Calculated properties

polar orthorhombic HfO<sub>2</sub> (space group #29), complex of a F-on-O substitution and a F-on-O substitution, charge -1, spin 1/2, on the O site with 3 Hf at a mean 2.10 Å and the O site with 4 Hf at a mean 2.18 Å, about C1 symmetry, nucleus: Hf with 6 O at 2.13 to 2.23 Å and 1 F at 2.30 Å, 3.31 Å from the atom with the most spin by hybrid DFT (HSE06) (remark: hardly checked against measurements for such a metal; this charge is never the stable one; the electron may be partly the host's own; the orbital term is left out, and may be large; the isotropic part lacks core polarization) → ¹⁷⁷Hf A-tensor eigenvalue of smallest magnitude -24.4 MHz, ¹⁷⁷Hf principal hyperfine coupling constant (middle by magnitude) -29.4 MHz, ¹⁷⁷Hf A-tensor eigenvalue of largest magnitude -33.4 MHz
ordered Hf<sub>0.5</sub>Zr<sub>0.5</sub>O<sub>2</sub> (space group #7), Ta-on-Hf substitution, polar orthorhombic phase, Hf and Zr in alternate (001) planes, charge -1, spin 1, about C1 symmetry, nucleus: Hf with 7 O at 2.05 to 2.22 Å, 3.48 Å from the atom with the most spin by hybrid DFT (HSE06) (remark: hardly checked against measurements for such a metal; the isotropic part lacks core polarization) → ¹⁷⁷Hf A-tensor eigenvalue of smallest magnitude 8.56 MHz, ¹⁷⁷Hf principal hyperfine coupling constant (middle by magnitude) 9.18 MHz, ¹⁷⁷Hf A-tensor eigenvalue of largest magnitude 9.54 MHz